formula	space group	case	functional	remark	result
Ta at the Σ11 (113)[1-10] symmetric tilt grain boundary in fcc Ir	-	one solute atom per 0.86 nm²	DFT (r2SCAN)	only its sign was checked against measurements	Rice-Wang change in the work of separation per solute atom (negative if embrittling) (solute left where the cleavage finds it) 0.70 eV; change in the work of separation per area (solute left where the cleavage finds it) 0.13 J/m²
gas-phase reaction Mo(EtCp)(CO)2(NO) → Mo(EtCp)(CO)(NO) + CO	-	-	a collision-limit estimate on r2SCAN-D4//PBE0-D3(BJ)	not checked against measurements	log10 of an upper bound on the high-pressure rate constant in s⁻¹ (200 °C) -8.1; log10 of an upper bound on the high-pressure rate constant in s⁻¹ (300 °C) -3.5; log10 of an upper bound on the high-pressure rate constant in s⁻¹ (400 °C) -0.4
beta-Si3N4	-	C substituting for N, N site surrounded by 3 Si atoms averaging 1.73 Å away, m_tot(q = +1) = 0 μB, m_tot(q = 0) = 1 μB	HISS	such values missed their lab check	vertical emission energy if radiative (electron capture at charge +1) 1.26 eV; vertical photoionization energy (electron release from charge 0) 6.57 eV; vertical emission energy if radiative (hole capture at charge 0) 0.05 eV; vertical photoionization energy (hole release from charge +1) 5.37 eV
SiHCl3(a) → SiCl3(a) + H(a) on the Si-terminated (112) face of the tetragonal polymorph of MoSi2	-	-	RPBE//rev-vdW-DF2	not checked against measurements	reaction energy (each species adsorbed separately) -1.19 eV
silicon (100) surface in the 2×1 reconstruction with one hydrogen atom bonded to each dimer atom	-	Ga atom (in C2H6Ga; bonded to 2 C, and to Si of the surface) of the adsorbed product of the step Si-H* + GaMe3 → Si-GaMe2* + CH4, coverage 0.85 × 10¹⁴ cm⁻²	r2SCAN on r2SCAN+rVV10 geometries	the product may have lower forms	Bader charge of Ga (ground state) 0.96 e; Bader charge of Ga (with the core hole, counting its charge) 0.87 e; adsorbate's gain of Bader electrons with the core hole (which overstates the charge transfer) 0.73
Zn7Nb6	R-3m, rhombohedral	r2SCAN lattice parameters and atomic positions	DFT (PBEsol)	-	product ρλ of resistivity and mean free path (constant mean free path, along a) 32.8 ×10⁻¹⁶ Ω m²; product ρλ of resistivity and mean free path (constant mean free path, along c) 24.0 ×10⁻¹⁶ Ω m²; product ρλ of resistivity and mean free path (constant mean free path, from the conductivity's mean over directions) 29.2 ×10⁻¹⁶ Ω m²
hydroxylated α-cristobalite SiO2(101) with 4.9 single silanols per nm²	-	reaction O-TaCl4* + GeH4 → O-TaHCl3* + GeH3Cl (ligand swap with a co-reactant; following O-H* + TaCl5 → O-TaCl4* + HCl; the grafted Ta is bonded to one O and one OH of the surface), 1.63 nm² slab cell	r2SCAN+rVV10	-	length of the new Ta-H bond in the product 1.73 Å
wurtzite AlN with B on 16.7% of the cation sites, with the dopants filling adjacent basal planes in turn	-	stress-free, Al40B8N48 cell, lowest unconstrained path found for polarization reversal in 48 formula units	DFT (r2SCAN)	not checked against measurements	switching barrier 76.0 meV per formula unit
CoSi2(111) without adsorbates, its outer trilayer consisting of one Co plane between two Si planes	-	O atom (bonded to O, and to Si and Co of the surface; one of 2 alike) of intact adsorbed O3, coverage 0.91 × 10¹⁴ cm⁻²	r2SCAN+rVV10	at best metastable, as a reacted form is lower	bond length O-O 1.49 Å; bond length O-Si (to the surface) 1.77 Å; bond length O-Co (to the surface) 2.01 Å; height above the adsorbate-free surface's top heavy atom 1.3 Å
gas-phase dissociative electron attachment e⁻ + Ir(C5Me5)(C2H4) → Ir(C2H4)⁻ + C5Me5	-	-	r2SCAN-D4//ωB97X-D3(BJ)	not checked against measurements; a ground state's spin is unsure	thermochemical threshold energy at 0 K 3.23 eV
amorphous indium-gallium oxide (3:1 In:Ga)	-	O atom (bonded to 1 In and 2 Ga; 2.63 Å from the defect) at an O vacancy (charge 0; the missing O was bonded to 1 In and 2 Ga; nearest metals Ga at 1.5 Å, In at 1.9 Å, Ga at 2.4 Å, Ga at 2.7 Å and Ga at 3.5 Å)	DFT (r2SCAN)	such values missed their lab check; a learned potential made the glass	quadrupole coupling C_Q of ¹⁷O 5.09 MHz; field-gradient asymmetry η 0.38
Cu(110) slab, initially bare, with F surface coverage of 22.3 atoms per square nanometre	-	lateral cell area of 0.72 nm²	r2SCAN+rVV10	a rebuilt layer, which a real surface needn't reach	mean Bader charge (added F bonded to 3 Cu) -0.72 e; mean F-Cu bond length (added F bonded to 3 Cu) 2.067 Å